First-principles data

Formula	Functional	Remark	Segregation energy from its most stable site in bulk W (negative if bound) [eV]
Ni diffusion along the Σ9 (114)[1-10] symmetric tilt grain boundary in bcc W	r2SCAN	this method missed its lab check	-1.69